At the r2SCAN+rVV10 level, SrCaCuO2Br2 in I4mm shows a volume of 18.8 A^3/atom.
At the r2SCAN level, Na₆CuCl₈ in I4/mmm, No. 139 shows a volume of 22.9 A^3/atom.
At the r2SCAN level, LiCuThS₃ in Cmcm, No. 63 shows an effective mass of holes in the b direction of 0.74 mₑ, a hole mass along the a-axis of 2.9 mₑ and a hole effective mass along the c axis of 3.1 mₑ.
At the r2SCAN+rVV10 level, PdGa2I8 in C2/m shows an effective mass of holes in the b direction of 0.62 mₑ, an effective hole mass along a direction tilted 2° from the normal to the b–c plane of 2.3 mₑ and a hole mass 2° off the c-axis of 9.9 mₑ.
According to HSE06, Nb₃WSe₂S₆ in Imm2, No. 44 has a magnitude of the largest Nb magnetic moment within atomic spheres of 0.51 Bohr magnetons.
At the r2SCAN+rVV10 level, InGa₂Sb₃ in Cc, No. 9 shows a ⟨q_Bader⟩(In) of 0.50 e, a ⟨q_Bader⟩(Ga) of 0.38 e and a ⟨q_Bader⟩(Sb) of -0.42 e.
According to HSE06, KLiFe₂Br₈ in P-3, No. 147 has a theoretical Eg^dir of 3.02 eV.
At the r2SCAN+rVV10 level, ordered In₀.₂₅Ga₀.₇₅Te in P6₃mc, No. 186 shows a bulk elastic modulus of 25 GPa.